DFT results

| compound | space group | case | functional | remark | result |
|---|---|---|---|---|---|
| Cu | Fm-3m, cubic | densely packed step exposing a triangular microfacet (step B) on the (111) facet, unreconstructed, monatomic step, from vicinal (331), terrace width 5.1 Å | LDA on rescaled PBEsol geometries | such dipoles came out smaller than the few measured ones | step dipole per period along the edge (positive values lower the work function) 0.134 D |
| MoO2Br adsorbed on Si-terminated tetragonal MoSi2(112) | - | - | optB88-vdW//rev-vdW-DF2 | the same calculation in rev-vdW-DF2 missed its lab check on binding energies; the surface itself rearranges | ΔG of adsorption at 200 °C and a pressure of 10 Pa, harmonic adsorbate model -3.34 eV; ΔG of adsorption at 300 °C and a pressure of 10 Pa, harmonic adsorbate model -3.04 eV; ΔG of adsorption at 400 °C and a pressure of 10 Pa, harmonic adsorbate model -2.74 eV |
| splitting of chemisorbed Al(CH3)Br into adsorbed Al(CH3) and a bromine adatom on Al-terminated Al3Ta(110) | - | - | optB88-vdW//rev-vdW-DF2 | the same calculation in rev-vdW-DF2 missed its lab check; the saddle has no imaginary mode on a rigid slab; the top lies below the separated reactants or products | energy barrier for the surface reaction from the adsorbed initial state 0.39 eV |
| tricarbonyl(2,3-dimethylbutadiene)ruthenium adsorbed on bare Mo(110) | - | 0.89 intact molecules per nm² | rev-vdW-DF2 | the same calculation in r2SCAN+rVV10 missed its lab check; at best metastable, as a reacted form is lower in r2SCAN+rVV10 | E_ads (negative for stable adsorption) -5.08 eV |
| B(OH)2(OB(OH)2) + H2O → 2 B(OH)3 in water | - | undissociated species, c = 1 mol/L, pure H2O as implicit solvent only | PBE0-D3(BJ)/SMD//B3LYP-D4 | checked against only a few measurements | Gibbs free energy change for the reaction at 25 °C -19.8 kJ mol⁻¹ |
| solid Zr(C5H4Me)2Cl2 | - | molecular crystal, space group Pnma, 4 formula units per primitive cell, hypothetical packing copied from the Hf analogue | rev-vdW-DF2 | this method missed its lab check on differences between like compounds; probably too high, as the crystal has no thermal expansion or disorder | subl. entropy (298 K, 1 bar) 220 J/(mol K) |
| skutterudite LaRu4Sb12 | - | r2SCAN-relaxed structure | r2SCAN + Boltzmann transport with a constant mean free path | this method missed its lab check | Hall carrier concentration nH at 295 K (from the magnitude of the mean RH) 0.398 ×10²² cm⁻³; μH(295 K) per nm of mean free path 4.16 cm2/V·s |
| HF-facilitated reaction of water with SiH(SiH3)2-SiH3 (a silicon cluster model) that breaks the Si–Si bond in aqueous solution | - | with 3 extra water molecules treated explicitly, 1 mol L⁻¹ etchant, direct pathway involving no adduct | ωB97M-V/C-PCM//B3LYP-D4 | this method missed its lab check | Gibbs free energy of the reactant complex relative to the separated reactants at 25 °C 35.2 kJ mol⁻¹; transition-state free energy relative to infinitely separated reactants at 25 °C (Si–O bond forms as Si–Si bond breaks, with 5 H transfers) 166.7 kJ mol⁻¹; product-complex free energy at 25 °C, referenced to the free reactants -23.1 kJ mol⁻¹ |
| Si–O bond-breaking reaction in acid hydrolysis of SiGe oxide with H3O⁺(aq), modeled by the SiF3-OGe(OH)3 cluster | - | 3 extra explicit H2O, [etchant] = 1 M, associative pathway | PBE0-D3(BJ)/SMD//B3LYP-D4 | this method missed its lab check; in ωB97M-V/SMD it lies below a neighboring minimum, so is no barrier from that side; probably too high, as the hydronium must stay beside the bond | Gibbs free energy of TS3 (H transfer) relative to the separated reactants at 25 °C 46.5 kJ mol⁻¹ |
| amorphous SiO2 structure of typical density obtained via bond-switching moves | - | one CO molecule, most stable site in a single supercell, center 3.27 Å from the nearest unperturbed host atom, shortest guest–host distance d(C–O) = 3.09 Å | rev-vdW-DF2 on r2SCAN+rVV10 geometries | not checked against measurements; the glass is a bond-switching model | dissolution energy (referenced to the free gas, negative if favorable) -0.31 eV |
| 4H-SiC | P63mc, hexagonal | C vacancy paired with an interstitial H atom (V_C–H_i), 4H polytype, charge 0, Cs symmetry, local vibrational mode: the highest of 2, mainly a stretch of Si-H | RPBE at r2SCAN's lattice | rough, as the stretch pulls hard on its neighbours | vibrational wavenumber in the harmonic approximation using a cell with 96 sites and a single k point 1413 1/cm |
| AlMe2Cl adsorbed on bare β-Si3N4(10-10) | - | coverage 0.76 per nm², reacted: split into AlCH3 (on N), CH3 (on Si) and Cl (on Si), 1 Al-C and 1 Al-Cl bonds opened | HSE06-D3//r2SCAN+rVV10 | not checked against measurements; counts from the monomer, though the vapour can be largely dimers | reactive chemisorption energy, gas-phase reference (negative = exothermic) -7.71 eV |
| ferroelectric orthorhombic HfO2 | - | interstitial H atom (H_i), spin magnetic moments of 0 and 1 μB in charge states +1 and 0, respectively | HSE06 | one charge is never the lowest (negative U); from an extrapolated curve; such values missed their lab check | E_rel (q = 0, from the q = +1 geometry) 1.30 eV; Huang–Rhys factor in charge state 0, starting from the geometry of charge state +1 30 |
| amorphous Ga-Zn mixed oxide with a molar Ga-to-Zn ratio of 1:2 | - | Zn atom (neighbours O at 1.91, 1.91 and 2.03 Å; H at 1.71 Å; nearest metal Zn at 2.61 Å; 1.71 Å from the defect) at an O vacancy holding two H (charge 0; as two H on metals; the missing O was bonded to 1 Ga and 3 Zn; nearest metals Zn at 1.6 Å, Ga at 1.9 Å, Zn at 1.9 Å, Zn at 3.0 Å and Zn at 3.2 Å) | HSE06 on r2SCAN geometries | such values missed their lab check; a learned potential made the glass | ⁶⁷Zn C_Q 21.2 MHz; quadrupolar asymmetry parameter ηQ 0.42 |
| a-InGaZnO4 (low density, 5.53 g/cc) | - | O atom (bonded to 4 Zn at 1.96 to 2.01 Å), sample 6, generated by quenching, no defect introduced | r²SCAN | such values missed their lab check; a learned potential made the glass | nuclear quadrupole coupling constant C_Q of ¹⁷O 1.51 MHz; quadrupolar asymmetry parameter ηQ 0.70 |
| otherwise H-covered Si(110) | - | band of the bend of SiH bonded to Ge and two Si (2 modes per cell) at the reacting site before the step Cl* + H* → HCl(g) (at two bonded surface atoms (Ge-Cl and Ge-H)), 1.3 nm² cell | r2SCAN+rVV10 | - | intensity-weighted harmonic frequency ΣI_iω_i/ΣI_i 625 1/cm; harmonic frequency with H replaced by D 472 1/cm |
| the reaction Ni(dmap)2(g) + 1/2 Si2Cl6(g) → NiSi(s) + CH3N(CH3)CH2C(CH3)O(g) + CH3NCH2(g) + 3/2 C2H2(g) + 3 HCl(g) + H2O(g) | - | dmap: 1-dimethylamino-2-propoxide | rev-vdW-DF2 | this method missed its lab check, putting depositions too far uphill | ΔE_rxn (electronic) 6.63 eV; reaction Gibbs energy at 200 °C with all gaseous species at partial pressures of 1 bar 1.11 eV; reaction Gibbs energy at 300 °C with all gaseous species at partial pressures of 1 bar 0.11 eV; reaction Gibbs energy at 400 °C with all gaseous species at partial pressures of 1 bar -0.89 eV |
| clean TiN(100) | - | reaction RuCp2 → C10H9Ru* + H* (by C-H scission, on the surface's metal atoms; RuCp2 = bis(cyclopentadienyl)ruthenium) at a full inhibitor layer of butanethiol (bound by BuSH → C4H9S* + ½ H2; 5.6 per nm²), 1.78 nm² supercell | r2SCAN+rVV10 | not checked against measurements; from a constrained structure, not a true saddle; the inhibitors move aside, over an unknown barrier; the reference layer relaxed to a lower form | saddle-point energy relative to the isolated reactants 5.53 eV; energy barrier with respect to the adsorbed state 5.99 eV; shift of the transition-state energy by the inhibitor, inhibited less uninhibited surface, each at its best site 4.79 eV |
| CH2CCHC_ads on nickel (111) | - | - | optB88-vdW//rev-vdW-DF2 | the same calculation in rev-vdW-DF2 missed its lab check | energy of formation from CH4(g) and H2(g) 4.65 eV |
| Si3Ge (P-4m2) with P on 12.5% of the Ge sites (1.5×10²¹ cm⁻³) | - | ordered alloy, periodic array of neutral dopants, at the undoped r2SCAN lattice, no spin-orbit coupling | LAK on r2SCAN geometries | the same calculation in HSE06 missed its lab check | Drude effective mass of the dopant-free host with as many conduction electrons, modelled with rigid bands 0.473 m_e; unscreened ħω_p (undoped host, rigid bands, same electron concentration) 2.10 eV |
| gas-phase reaction Cu(OtBu) → Cu + OtBu | - | - | a collision-limit estimate on ωB97M-V//PBE0-D3(BJ) | not checked against measurements | log10 of the upper limit to the high-pressure-limit rate constant (s⁻¹) at 200 °C -12.1; log10 of the upper limit to the high-pressure-limit rate constant (s⁻¹) at 300 °C -7.1; log10 of the upper limit to the high-pressure-limit rate constant (s⁻¹) at 400 °C -3.6 |
| amorphous In-Ga-Zn oxide (In:Ga:Zn = 2:1:2) | - | 12 non-hydroxyl O atoms (those within 4 Å of the defect) at interstitial H (charge -1; as a hydroxyl; nearest metals Ga at 2.3 Å, In at 2.4 Å, Zn at 2.7 Å, In at 2.7 Å and Zn at 2.8 Å) | r²SCAN | not checked against measurements; a learned potential made the glass; it may ionize in a larger cell; metals trap two of the electrons, and in HSE06 such forms are almost never as stable as charge +1; without the cell's charged background, about 0.2 eV higher per unit of positive charge | average initial-state O 1s BE shift vs. the same atoms in the defect-free cell -0.01 eV |
| aqueous-phase Si–Cl bond breaking induced by the OH⁻ ion in SiH(SiH3)2–Cl (model cluster for halogen-etched silicon) | - | with 3 extra water molecules treated explicitly, 1 mol L⁻¹ etchant, direct pathway involving no adduct | ωB97M-V/SMD//B3LYP-D4 | this method missed its lab check; the change with temperature is unreliable; rough, as its top isn't a saddle | ΔG‡(80 °C, largest rise from reactants or any earlier minimum) 46.0 kJ mol⁻¹; base-10 logarithm of the per-bond Eyring rate in s⁻¹ at 80 °C and an etchant concentration of 1 mol L⁻¹ 6.1 |
| silicon-doped HfO2 in the polar Pca2_1 phase, Si on 6.25% of cation sites | - | (111) film, -2% biaxial strain, Hf30Si2O64 SQS cell, single domain, axis 1 = long axis, axis 3 ∥ P (fluorite reference) | LDA | not checked against measurements | C44 88 GPa; C55 68 GPa; C66 123 GPa |
| the gas-phase reaction Ti(SiH3)(OMe)3 → Ti(OMe)3 + SiH3 | - | - | PBE0-D3(BJ) | - | d(Ti-Si) to the leaving ligand in the reactant 2.580 Å; total Mayer-Wiberg bond order to the leaving ligand 0.87; relaxed bond force constant k_relaxed for the bond that dissociates 111 N/m; Q_Bader(L), L = leaving ligand, reactant geometry -0.35 e; electronic dissociation energy to unrelaxed fragments 226 kJ mol⁻¹ |
| TaC | Fm-3m, cubic | O bound to the Ta vacancy, O with 5 Ta in its coordination shell, host C pushed out of the lattice sites | RPBE on rescaled r2SCAN geometries | not checked against measurements | binding energy of interstitial oxygen to the vacancy excluding ZPE (positive for attraction) 3.03 eV; O–vacancy binding energy (relative to interstitial O, positive for attraction, with r2SCAN ZPE correction) 3.08 eV |
| elementary step CH3N(CH2)CH3* + O* → CH3N(CH)CH3* + OH* on W(110) | - | - | r2SCAN+rVV10//rev-vdW-DF2 | the same calculation in rev-vdW-DF2 missed its lab check | activation barrier with respect to the separately adsorbed reactants 1.42 eV |
| gaseous VCl3(NMe2)⁺ | - | singlet, cation of: trichloro(dimethylamido)vanadium | ωB97X-D3(BJ) | - | ∠(Cl–V–N)_max 110 ° |
| gaseous ZrOF | - | name: fluorooxozirconium | r2SCAN-D4//ωB97X-D3(BJ) | not checked against measurements | ionization energy without geometry relaxation 7.26 eV; adiabatic ionization energy 7.19 eV; electron affinity (vertical) 1.15 eV; adiabatic electron affinity EA_ad 1.34 eV; negative-ion vertical detachment energy 1.37 eV |
| zinc- and zirconium-codoped wurtzite GaN, with 8.33% and 8.33% of cation sites occupied, respectively | - | zero pressure, one Ga40Zn4Zr4N48 SQS | r2SCAN+rVV10 | not checked against measurements | lattice constant a 3.224 Å; c-axis lattice constant 5.194 Å |
| wurtzite ZnO | P63mc, hexagonal | Zn vacancy paired with an interstitial H atom (V_Zn–H_i), charge +1, spin 1, about Cs symmetry, nucleus: Zn with 4 O at 1.94 to 2.01 Å, 2.01 Å from the atom with the most spin, mean of 2 alike, the higher in isotropic coupling's size of 2 such | r2SCAN on HSE06 geometries | the isotropic part lacks core polarization | ⁶⁷Zn isotropic hyperfine interaction A_iso -9.69 MHz; axial hyperfine parameter b(⁶⁷Zn) (where A∥ = a + 2b) -0.95 MHz |
| Ta | Im-3m, cubic | randomly located nitrogen interstitial defects (N_i), concentration of 6.0 per 100 host sites | PBEsol | - | minimum interatomic distance r_min for N-N pairs 2.93 Å; shortest N–Ta distance 1.93 Å; minimum interatomic distance r_min for Ta-Ta pairs 2.59 Å |